Computed values

According to r2SCAN, a defect pair of carbon incorporated on the oxygen sublattice and hydrogen at an interstitial site in monoclinic HfO2 (P21/c) (charge -1, on the O site with 4 Hf at 2.14 to 2.25 Å, atom: Hf with 6 O at 2.05 to 2.33 Å, 1 C at 2.17 Å and 1 H at 2.17 Å, 2.2 Å from the defect) has a QTAIM atomic charge of Hf in the ground state of 2.54 e and a Hf Bader charge variation ΔQ with respect to the perfect lattice of -0.11 e.